Computed values

compound & system & theory & remark & (-1/-2) charge transition level above the VBM of amorphous HfO2 [eV] \\
\hline
substitutional Ge on an Hf site near the amorphous HfO2/amorphous SiO2 interface & 0.1 Å into the amorphous HfO2 from interface 2, at a site bonded to 7 O & TASK & one site in one model; a metastable level in HSE06; includes a wider rearrangement of the stack; not converged with the cell's size; the same calculation in HSE06 missed its lab check & 2.34 \\